First-principles data

crystal	case	theory	remark	result
m-HfO₂	complex formed by an O self-interstitial and O-site S, charge -2, on the O site with 3 Hf at 2.04 to 2.14 Å, atom: Hf with 6 O at 2.11 to 2.19 Å and 1 S at 2.42 Å, 2.3 Å from the defect	PBEsol ΔSCF on r2SCAN geometries	such values missed their lab check, which had only other elements; the frozen core may make Hf's shifts 10 to 20% too large	core-level Hf 4f binding-energy shift (relative to the perfect crystal) -0.52 eV
monoclinic HfO₂(001) slab supported on non-crystalline SiO₂	Hf atom (bonded to 7 O at 2.05 to 2.27 Å; 2.6 Å from the defect's centre; 1.0 Å into the monoclinic HfO2 from the interface) at an O vacancy with added 2 H (charge +4; 0.9 Å into the amorphous SiO2 from the interface) in a stack	HSE06 ΔSCF	atoms' shifts narrowly missed their lab check; one small model of the interface; includes a wider rearrangement of the stack; atoms move off their sites; the passivant doesn't stay bonded at the defect; the defect has rebonded away from its first site; the frozen core made Hf's shifts 21% too large in test molecules	core-level Hf 4f binding-energy shift (relative to the mean line inside the monoclinic HfO2 without the defect) 1.54 eV